Formula & System & Method & Remark & Result \\
\hline
silicon (100) surface in the 2×1 reconstruction with one hydrogen atom bonded to each dimer atom & Cl atom (in Cl2OV; bonded to V; one of 2 alike) of the adsorbed product of the step Si-H* + VOCl3 → Si-VOCl2* + HCl, coverage 0.85 per nm² & r²SCAN ΔSCF on r²SCAN+rVV10 geometries & its lab check passed, but had no case like this; the product may have lower forms; less sure, as electrons probably drifted into a level that the hole pulls down & Cl 2p3/2 core-level binding energy (CLBE, from the surface's pre-adsorption vacuum level, aligned to one measured peak) 203.66 eV \\
clean Mo(110) surface & Cl atom (bonded to W, and to 2 Mo of the surface) of intact adsorbed WOCl4, coverage 0.89 per nm² & r²SCAN ΔSCF on r²SCAN+rVV10 geometries & its lab check passed, but had no case like this; partly dissociated, with a bond stretched by over 18%; at best metastable, as a reacted form is lower & Cl 2p3/2 binding energy (referenced to the Fermi level, calibrated to one measured line) 199.09 eV \\
W(110), with half a layer of O in threefold hollows (2×1) & Cl atom (in Cl3Ti; bonded to Ti) of the adsorbed product of the step TiCl4 → TiCl3* + Cl*, coverage 0.88 per nm² & RPBE ΔSCF on r²SCAN+rVV10 geometries & its lab check passed, but had no case like this; the product may have lower forms & Cl 2p3/2 binding energy (referenced to the Fermi level, calibrated to one measured line) 198.30 eV \\
Ir(111)-(2×2)-O (θ = 1/4, fcc sites) & Cl atom (bonded to Ir of the surface) of reacted NbCl5 (split into Cl4Nb (on Ir and O) and Cl (on Ir)), coverage 0.98 per nm² & r²SCAN ΔSCF on r²SCAN+rVV10 geometries & its lab check passed, but had no case like this; other products may be lower & Cl 2p3/2 binding energy (referenced to the Fermi level, calibrated to one measured line) 196.73 eV \\
fluorinated monoclinic HfO$_{2}$(001) surface with 7.6 bridging F atoms per nm² & Cl atom (bonded to Hf of the surface) of reacted HCl (split into Cl (on Hf) and H (on O)), coverage 0.95 per nm² & HSE06 ΔSCF on r²SCAN+rVV10 geometries & its lab check passed, but had no case like this; one of several forms of this termination; the surface is metastable, as it has a lower form; other products may be lower & Cl 2p3/2 core-level binding energy (CLBE, from the surface's pre-adsorption vacuum level, aligned to one measured peak) 203.70 eV \\
clean Pt(111) surface & Cl atom (in Cl3Si; bonded to Si; one of 3 alike) of reacted Si2Cl6 (split into Cl3Si (on Pt), Cl2Si (on Pt) and Cl (on Pt)), coverage 0.94 per nm² & RPBE ΔSCF on r²SCAN+rVV10 geometries & its lab check passed, but had no case like this; other products may be lower & Cl 2p3/2 binding energy (referenced to the Fermi level, calibrated to one measured line) 198.76 eV \\
clean Au(111) surface & Cl atom (in Cl4Mo; bonded to Mo, and to Au of the surface; one of 2 alike) of the adsorbed product of the step MoCl5 → MoCl4* + Cl*, coverage 0.86 per nm² & PBEsol ΔSCF on r²SCAN+rVV10 geometries & its lab check passed, but had no case like this; the real surface's full reconstruction is left out; the product may have lower forms & Cl 2p3/2 binding energy (referenced to the Fermi level, calibrated to one measured line) 197.72 eV \\
clean C54-TiSi$_{2}$(001) slab & Cl atom (bonded to Ti of the surface; one of 2 alike) of reacted MoOCl4 (split into Cl2Mo (on Si and Ti), O (on Si and Ti) and 2 × Cl (on Ti)), coverage 0.64 per nm² & PBEsol ΔSCF on r²SCAN+rVV10 geometries & its lab check passed, but had no case like this; the thin slab distorts; the surface is metastable, as it has a lower form; other products may be lower & Cl 2p3/2 binding energy (referenced to the Fermi level, calibrated to one measured line) 198.00 eV \\
bare Ta(110) & Cl atom (bonded to 3 Ta of the surface; one of 2 alike) of the adsorbed product of the step SiH2Cl* → SiH2* + Cl* (earlier: SiH2Cl2 dissociates at its bond to Cl), coverage 0.81 per nm² & PBEsol ΔSCF on r²SCAN+rVV10 geometries & its lab check passed, but had no case like this; the product may have lower forms & Cl 2p3/2 binding energy (referenced to the Fermi level, calibrated to one measured line) 199.75 eV \\
α-cristobalite SiO2(101) with 4.9 F per nm² & Cl atom (bonded to Ta; Cl-Ta 2.23 Å) of intact adsorbed TaCl5, coverage 0.61 per nm² & PBEsol ΔSCF on r²SCAN+rVV10 geometries & its lab check passed, but had no case like this & Cl 2p3/2 core-level binding energy (CLBE, from the surface's pre-adsorption vacuum level, aligned to one measured peak) 206.02 eV \\
H/Si$_{0.5}$Ge$_{0.5}$(100)-(2×1) with two H per dimer, one on each atom & Cl atom (in Cl3Ga; bonded to Ga, and to Si of the surface) of reacted GaCl3 (inserted into a surface Ge-Si bond), coverage 0.82 per nm² & HSE06 ΔSCF on r²SCAN+rVV10 geometries & its lab check passed, but had no case like this; one random arrangement of the alloy; other products may be lower & Cl 2p3/2 core-level binding energy (CLBE, from the surface's pre-adsorption vacuum level, aligned to one measured peak) 204.41 eV \\
hydroxylated wurtzite ZnO(0001), with 5.6 bridging OH per nm² & Cl atom (bonded to Al, and to Zn of the surface; Cl-Al 2.38 Å, Cl-surface Zn 2.30 Å) of intact adsorbed AlCl3, coverage 0.92 per nm² & r²SCAN ΔSCF on r²SCAN+rVV10 geometries & its lab check passed, but had no case like this; the slab has an unscreened polarization field; partly dissociated, with a bond stretched by over 18%; the slab's own field lowers the top's lines by roughly 0.2 eV against the substrate's; at best metastable, as a reacted form is lower; a bond of the surface opens & Cl 2p3/2 core-level binding energy (CLBE, from the surface's pre-adsorption vacuum level, aligned to one measured peak) 202.11 eV \\
clean Al(111) surface & Cl atom (bonded to Mo, and to Al of the surface; one of 4 alike) of intact adsorbed MoCl5, coverage 0.91 per nm² & r²SCAN ΔSCF on r²SCAN+rVV10 geometries & its lab check passed, but had no case like this; may be in another magnetic state & Cl 2p3/2 binding energy (referenced to the Fermi level, calibrated to one measured line) 197.55 eV \\
bare (111) slab of bixbyite-phase Y$_{2}$O$_{3}$ & Cl atom (in Cl3Hf; bonded to Hf, and to Y of the surface; one of 2 alike) of reacted HfCl4 (split into Cl3Hf (on O and Y) and Cl (on Y)), coverage 0.52 per nm² & r²SCAN ΔSCF on r²SCAN+rVV10 geometries & its lab check passed, but had no case like this; other products may be lower & Cl 2p3/2 core-level binding energy (CLBE, from the surface's pre-adsorption vacuum level, aligned to one measured peak) 202.87 eV \\
bare amorphous Al2O3 & Cl atom (bonded to Al, and to Al of the surface; Cl-Al 2.61 Å, Cl-surface Al 2.18 Å) of intact adsorbed AlCl3, coverage 0.90 per nm² & r²SCAN ΔSCF on r²SCAN+rVV10 geometries & its lab check passed, but had no case like this; one small patch, and a learned potential made the glass; partly dissociated, with a bond stretched by over 18%; a bond of the surface opens & Cl 2p3/2 core-level binding energy (CLBE, from the surface's pre-adsorption vacuum level, aligned to one measured peak) 205.50 eV \\
clean anatase TiO$_{2}$(101) & Cl atom (bonded to Si; one of 5 alike) of intact adsorbed Si2Cl6, coverage 0.86 per nm² & r²SCAN ΔSCF on r²SCAN+rVV10 geometries & its lab check passed, but had no case like this; at best metastable, as a reacted form is lower & Cl 2p3/2 core-level binding energy (CLBE, from the surface's pre-adsorption vacuum level, aligned to one measured peak) 205.87 eV \\